Computed values

Ta2N (P-31m), Br trapped at a vacancy of Ta, Br next to 7 Ta and 4 N, including the vacancy's formation, Br taken from HBr with release of H2, removed Ta referred to the pure element | RPBE on rescaled r2SCAN geometries (remark: not checked against measurements) | solution energy without ZPE correction: 4.93 eV | energy of dissolution (r2SCAN ZPVE included): 4.94 eV